K2CuNbSe4 (Fddd) by r²SCAN+rVV10 and r²SCAN => strongest infrared line 324 cm-1, strongest infrared line's intensity 334 km/mol, total infrared intensity 816 km/mol, highest polar longitudinal frequency 342 cm-1
RuSbAs (Pmn2_1) by DFT (r2SCAN) => rms displacement at 298 K (As, a) 0.066 Å, rms displacement at 298 K (As, b) 0.060 Å, rms displacement at 298 K (As, c) 0.062 Å
Ni2PdO4 (Cmmm), at T = 600 K by r²SCAN+U => median speed (heat carriers along the worst direction) 2.8 km/s, median lifetime (heat carriers along the worst direction) 7.4 ps
MgZn(SO4)2 (P21/c), electrons by HSE06 + SOC => Seebeck coefficient at 600 K (doping 1e+18 per cm³) -504 μV/K, Seebeck coefficient at 600 K (doping 1e+19 per cm³) -309 μV/K, Seebeck coefficient at 600 K (doping 1e+20 per cm³) -133 μV/K
zinc monoxide (P3m1) by DFT (r2SCAN) => spontaneous polarisation 86.4 μC/cm², switching barrier upper bound 159 meV/atom, polar well depth upper bound 55.9 meV/atom, ideal switching field upper bound 114 MV/cm, non-polar reference's energy above the crystal 100 meV/atom
Gd3MnAlS7 (P6_3) by DFT (r2SCAN) => highest phonon frequency 490 cm-1, highest longitudinal phonon frequency at gamma 490 cm-1, mean phonon frequency 204 cm-1, Debye temperature of the mean phonon frequency 392 K, widest phonon gap 68 cm-1, zero point energy 38.0 meV/atom
LaY15O24 (C2) by DFT (r2SCAN) (remark: signs depend on the cell's orientation) => electrons' part of the Pockels coefficient (r32) 0.02 pm/V, electrons' part of the Pockels coefficient (r61) -0.08 pm/V, electrons' part of the Pockels coefficient (r22) 0.02 pm/V, electrons' part of the Pockels coefficient (r43) 0.02 pm/V, electrons' part of the Pockels coefficient (r12) -0.08 pm/V, electrons' part of the Pockels coefficient (r63) 0.00 pm/V
Sr2MgSb2 (Cmc2_1) by r²SCAN+rVV10 => rms displacement along one axis at 298 K (Sr) 0.123 Å, rms displacement along one axis at 298 K (Mg) 0.117 Å, rms displacement along one axis at 298 K (Sb) 0.110 Å
Cs6Fe2O5 (Cm) by r²SCAN+U+rVV10 => formation energy -1.48 eV per atom
SrBe3O4 (P-62c), electron carriers by r²SCAN + SOC => Seebeck coefficient at 300 K (doping 1e+18 per cm³) -406 μV/K, Seebeck coefficient at 300 K (doping 1e+19 per cm³) -215 μV/K, Seebeck coefficient at 300 K (doping 1e+20 per cm³) -70 μV/K
YScSe3 (R3), at 300 K by r²SCAN+rVV10 => lattice thermal conductivity (a) 3.5 W/(m K), lattice thermal conductivity (b) 3.5 W/(m K), lattice thermal conductivity (c) 2.8 W/(m K)
Al5C3N (P6_3/mmc), at T = 300 K by DFT (r2SCAN) => frequency below which heat is carried (50%) 154 cm-1, frequency below which heat is carried (90%) 392 cm-1
BiNiIrO6 (P4_2nm) by r²SCAN+U => rms displacement at 298 K (O, c) 0.067 Å, rms displacement at 298 K (O, perpendicular to c) 0.085 Å
Ca3GeN3 (R-3) by DFT (r2SCAN) => static dielectric constant 13.8
Y3VO6 (R-3) by r²SCAN+U => highest phonon frequency 653 cm-1, highest longitudinal phonon frequency at gamma 637 cm-1, mean phonon frequency 329 cm-1, Debye temperature of the mean phonon frequency 631 K, widest phonon gap 12 cm-1, zero point energy 61.2 meV/atom
K2AuPO4 (P21/m) by DFT (r2SCAN) => isochoric specific heat at 298 K 0.407 J/(g K)